Simulation summary

Sc2FeIr intermetallic [Fm-3m, no. 225]
functional: r²SCAN
largest local moment: 2.34 μB
saturation magnetization: 0.00 T
magnitude of the spin polarization at the Fermi level: 0.00 %
energy advantage of parallel spin alignment over the best alternative arrangement: -188.6 meV per magnetic atom

Be24C9N4 [I4/mmm]
functional: r²SCAN
net magnetic moment μ: 0.0 μB per atom

NaLiBiSbSe4 [P2/m, no. 10]
functional: r2SCAN+rVV10
calculated minimum direct band gap: 1.13 eV

Sr3SiO5 [P4/ncc], (100) surface
functional: r²SCAN
specific surface energy: 1.0 J m-2

K2Ta2MoTeO12 [C2]
functional: HSE
net magnetic moment μ: 0.0 μB per atom

bismuth indate (BiInO3) [Pnma, no. 62]
functional: r²SCAN
modulus of rigidity (G): 60 GPa
elastic modulus: 159 GPa

copper manganese sulfide (Cu3MnS4) [P-43m, no. 215]
functional: HSE
calculated minimum direct band gap: 0.82 eV

Ta7Ni18Pd3 intermetallic [C2/m, no. 12]
functional: r²SCAN
calculated electronic band gap: 0.0 eV

BeSi34B2C36 [Cm, no. 8]
functional: r²SCAN
V/N: 10 Å³/atom

Cs3ZnCl5 [I4/mcm]
functional: r²SCAN
bulk modulus B: 14 GPa

K2Li4SrGe24P24 [P4/m]
functional: a learned potential, on slabs that it relaxed and DFT didn't
weighted surface energy ⟨γ⟩ from the Wulff construction (slabs optimised with an ML potential, not with DFT): 0.47 J m-2
surface area share of the dominant form in the equilibrium morphology (slabs relaxed by ML potential, not DFT): 57 %
equilibrium morphology flatness from MLFF-optimised slabs without DFT re-optimisation: 1
elongation of the equilibrium crystal shape from slabs relaxed with a machine-learned potential rather than DFT: 2.96
Wulff shape sphericity (MLIP-relaxed slabs, no DFT relaxation): 0.81

Y15Ga3TeS11 [P1, no. 1]
functional: r²SCAN
ρ: 4.93 g/cc
energy above the convex hull of competing phases: 20 meV per atom
cohesion energy: 5.44 eV atom⁻¹
density of states at the Fermi energy: 0.30 per eV per atom

Ag2SnF8 [C2/m]
functional: HSE
calculated electronic band gap: 2.6 eV

ordered In0.25Al0.75P [Pmn2_1, no. 31]
functional: evGW0 from r2SCAN
lowest direct quasiparticle bandgap at the evGW₀ level: 2.98 eV

yttrium hafnium nitride (Y2Hf3N6) [C2/m, no. 12]
functional: r²SCAN
ρ: 8.73 g/cc
energy above the convex hull of competing phases: 32 meV per atom
cohesion energy: 6.99 eV atom⁻¹

K4AlSe3 [C2/m]
functional: r2SCAN+rVV10
V/N: 32 Å³/atom

thorium monosilicide (ThSi) [Fm-3m, no. 225], (100) slab
functional: r2SCAN+rVV10
E_vac − EF: 4.0 eV

CsAs3O6 [P1]
functional: HSE
calculated electronic band gap: 5.5 eV

Mo7(PO4)6 [P-1, no. 2]
functional: r2SCAN+U
ρ: 4.49 g/cc
energy above the convex hull of competing phases: 65 meV per atom

ordered Hf0.25Zr0.75O2 [P-4m2, no. 115]
functional: HSE
calculated minimum direct band gap: 5.60 eV

Sr7CrTa4V4O24 [Cmm2, no. 35]
functional: r2SCAN+U
largest local moment: 3.00 μB
saturation magnetization: 0.00 T
energy advantage of parallel spin alignment over the best alternative arrangement: -25 meV per magnetic atom

YIF2 [P-3m1, no. 164]
functional: r2SCAN+rVV10
formation energy from the elements: -3.4 eV atom⁻¹

yttrium zirconium nitride (Y2Zr3N6) [C2/m, no. 12], V_N^{0}, N-rich conditions
functional: r²SCAN
formation enthalpy: 2.9 eV

thallium aluminum sulfide (TlAlS2) [C2/c, no. 15]
functional: r2SCAN+rVV10
formation energy from the elements: -1.1 eV atom⁻¹

W2Au intermetallic [Cmme, no. 67]
functional: r²SCAN
calculated electronic band gap: 0.0 eV

sodium iron oxide (Na2Fe3O6) [P-1, no. 2]
functional: r2SCAN+U+rVV10
formation energy from the elements: -1.7 eV atom⁻¹

ordered Mg0.75Hg0.25Se [Pm-3m, no. 221]
functional: r2SCAN+rVV10
bulk modulus B: 70 GPa

monoclinic silver(I) telluride
functional: r²SCAN
ρ: 8.24 g/cc
energy above the convex hull of competing phases: 9 meV per atom
cohesion energy: 2.76 eV atom⁻¹
density of states at the Fermi energy: 0.01 per eV per atom
experiment: density = 8.4 g/cm³ (hessite, monoclinic, specific gravity of mineral), cohesive energy = 2.82 eV per atom (heats of formation)

U3GeSi4 [Amm2, no. 38]
functional: r²SCAN
ρ: 9.33 g/cc
energy above the convex hull of competing phases: -3 meV per atom
cohesion energy: 5.30 eV atom⁻¹
density of states at the Fermi energy: 0.35 per eV per atom

CaAlSbTe(21-30) surface [P6_3mc, no. 186]
functional: r2SCAN+rVV10
specific surface energy: 0.6 J m-2

cesium ditungstate (Cs2W2O7) [P2_1/c, no. 14]
functional: r2SCAN+U+rVV10
ρ: 6.80 g/cc
energy above the convex hull of competing phases: -4 meV per atom

CdZnIn4Se4S4 [Pm, no. 6]
functional: HSE
calculated electronic band gap: 1.7 eV